formula, symmetry, system, functional, remark, result
CdAs2 (cadmium diarsenide), P41212, "(100) slab, 8.4 Å thick film", GGA-PBEsol, -, surface formation energy 0.62 J/m^2
ordered InP0.5As0.5, Cm, -, HSE, -, cell parameter a 14.07 Å; b-axis lattice constant 4.246 Å; cell length c 7.352 Å; ρ 5.151 g/cm³; mean nearest-neighbour distance 2.578 Å; cell angle beta (conventional cell) 100.1 deg
Sn4PtS10, C2/m, "sheet, 1 layer", rev-vdW-DF2, -, harmonic mean of the directional hole effective masses 0.723 m_e
ordered PbSe0.5Te0.5, C2/m, "neutral point defect Se_Pb (site 1 of 2), 36-atom host supercell, chemical potentials taken from the elemental phases", BEEF-vdW, doubtful: it includes the strain energy of another functional's geometry, formation energy E_f 1.80 eV